Simulation summary

Crystal	Space group	Functional	Result
VMgB$_{4}$	Immm	r²SCAN	V 3d PDOS at E$_{F}$ (states/eV/V atom) 0.28; B 2p PDOS at E$_{F}$ (states/eV/B atom) 0.051
Rh$_{2}$YB$_{2}$	Fddd	r²SCAN	Y 4d PDOS at E$_{F}$ (states/eV/Y atom) 0.60; Rh 4d PDOS at E$_{F}$ (states/eV/Rh atom) 0.34; B 2p PDOS at E$_{F}$ (states/eV/B atom) 0.24
SrFe5P3	Cmcm	r²SCAN	Sr 4d PDOS at E$_{F}$ (states/eV/Sr atom) 0.20; Fe 3d PDOS at E$_{F}$ (states/eV/Fe atom) 0.63; P 3p PDOS at E$_{F}$ (states/eV/P atom) 0.27
Zn$_{2}$IrMg	Fm-3m	r²SCAN	Ir 5d PDOS at E$_{F}$ (states/eV/Ir atom) 0.55; Zn 3d PDOS at E$_{F}$ (states/eV/Zn atom) 0.009
ScPd2Ga2Sn	P-3m1	r²SCAN	Sc 3d PDOS at E$_{F}$ (states/eV/Sc atom) 0.73; Pd 4d PDOS at E$_{F}$ (states/eV/Pd atom) 0.24; Ga 4s PDOS at E$_{F}$ (states/eV/Ga atom) 0.072; Ga 4p PDOS at E$_{F}$ (states/eV/Ga atom) 0.41; Sn 5s PDOS at E$_{F}$ (states/eV/Sn atom) 0.10; Sn 5p PDOS at E$_{F}$ (states/eV/Sn atom) 0.24
ZnCoSr$_{2}$N	P4/mmm	r²SCAN	Sr 4d PDOS at E$_{F}$ (states/eV/Sr atom) 0.48; Co 3d PDOS at E$_{F}$ (states/eV/Co atom) 0.38; Zn 3d PDOS at E$_{F}$ (states/eV/Zn atom) 0.004; N 2p PDOS at E$_{F}$ (states/eV/N atom) 0.068
Y3Cu2Zn	P4/mmm	r²SCAN	Y 4d PDOS at E$_{F}$ (states/eV/Y atom) 0.80; Cu 3d PDOS at E$_{F}$ (states/eV/Cu atom) 0.086; Zn 3d PDOS at E$_{F}$ (states/eV/Zn atom) 0.015
YFe3Ge2	P63/mmc	r²SCAN	Y 4d PDOS at E$_{F}$ (states/eV/Y atom) 0.55; Fe 3d PDOS at E$_{F}$ (states/eV/Fe atom) 0.70; Ge 4s PDOS at E$_{F}$ (states/eV/Ge atom) 0.024; Ge 4p PDOS at E$_{F}$ (states/eV/Ge atom) 0.24